DFT results

[PBEsol+DMFT at 600 K] AsMnNa (P4/nmm), double counting: following, kelvin: 600: magnetic ions' share of the states at the poorer edge of the gap by DMFT, taken as 0 if there is no gap or a wide band sets it = 27 %
[PBEsol+DMFT at 600 K with a fixed double counting] FeSbTi (F-43m), double counting: fixed, kelvin: 600: magnetic ions' share of the states at the poorer edge of the gap by DMFT, taken as 0 if there is no gap or a wide band sets it = 0.0 %